low-density a-InGaZnO4 (ρ = 5.24 g/cm³), O atom (bonded to 1 In and 2 Ga; 2.99 Å from the defect) at interstitial H (charge -1; as H on metal; nearest metals In at 1.8 Å, In at 2.8 Å, Ga at 3.0 Å, Zn at 3.2 Å and In at 3.3 Å) / r2SCAN (remark: not checked against measurements; a learned potential made the glass; usually not the lowest form at this charge; includes a lasting rearrangement of the glass; without the cell's charged background, about 0.2 eV higher per unit of positive charge; with the core hole its sign may differ) / initial-state O 1s binding energy relative to the average for oxygen in the defect-free film 0.47 eV / initial-state chemical shift of the O 1s XPS binding energy from the same atom's defect-free value 0.00 eV